Simulation summary

[rev-vdW-DF2//r2SCAN+rVV10] hydrogen-passivated silicon (001) surface with 2×1 periodicity, reaction SiH4(g) + H* → SiH3* + H2(g) (exchange with a surface group; the molecule's Si atom gives one of its own H atoms to the leaving group, and takes the surface's) at a surface Si atom, 2.36 nm² simulation cell (remark: not checked against measurements): reactant adsorption energy (negative if bound) = -0.20 eV, E(separated products) − E(separated reactants) = -0.21 eV, reaction energy to the adsorbed product state, referenced to the separated reactants, before desorption = -0.24 eV, energy required to desorb the gaseous product = 0.03 eV
[ωB97M-V//r2SCAN+rVV10 with a CCSD(T) cluster correction] α-cristobalite SiO2(101) with single silanols (one OH per surface Si) at 4.9 per nm², reaction O-Si(SiCl3)Cl2* + NH3 → O-Si(SiCl3)Cl(NH2)* + HCl (co-reactant's ligand exchange; following O-H* + Si2Cl6 → O-Si(SiCl3)Cl2* + HCl; the grafted Si is bonded to one O of the surface; SiCl3 = trichlorosilyl), 1.63 nm² simulation cell (remark: not checked against measurements): reactant adsorption energy (negative if bound) = -0.81 eV, E(separated products) − E(separated reactants) = 0.15 eV, reaction energy to the adsorbed product state, referenced to the separated reactants, before desorption = -0.16 eV, energy required to desorb the gaseous product = 0.31 eV